[rVV10] ordered Sb₂S₀.₅Te₂.₅ (space group C2/m), sheet, layer count 2: electron affinity = 4.67 eV